First-principles data

Q: What does PET-OMAD-S (machine-learned potential) give for the Au$_{4}$Pd$_{2}$Ti(100) surface in C2/m, #12 (9.0 Å film)?
A: The E$_{surf}$ is 1.55 J/m^2.

Q: What does DFT (PBEsol) give for the (100) surface of MgAg2Cu in I4/mmm (6.0 Å film)?
A: The E$_{surf}$ is 1.19 J/m^2.

Q: What does DFT (PBEsol) give for the Rh$_{2}$Zr(100) surface in Pnma, #62 (8.3 Å film)?
A: The E$_{surf}$ is 2.31 J/m^2.

Q: What does DFT-LDA give for the (010) surface of CrPdAs in Pnma (7.5 Å film) (remark: doubtful: it includes the strain energy of another functional's geometry)?
A: The E$_{surf}$ is 1.56 J/m^2.

Q: What does HSE06 hybrid DFT give for the CuPt$_{3}$Co$_{2}$(101) surface in P4/mmm, #123 (10.4 Å film) (remark: doubtful: it includes the strain energy of another functional's geometry)?
A: The E$_{surf}$ is 1.78 J/m^2.

Q: What does r²SCAN+rVV10+SOC give for the (11-20) surface of Ga5PAs3Sb in R3m (8.1 Å film) (remark: doubtful: it includes the strain energy of another functional's geometry)?
A: The E$_{surf}$ is 0.76 J/m^2.

Task: estimate the HSE06 hybrid DFT result for the CrMoW(100) surface in P4/nmm, #129 (7.6 Å film) (remark: doubtful: it includes the strain energy of another functional's geometry).
Answer: E$_{surf}$ 3.85 J/m^2

Task: estimate the DFT (PBEsol) result for the CoHoGe$_{2}$(001) surface in Cmcm, #63 (4.1 Å film).
Answer: E$_{surf}$ 1.28 J/m^2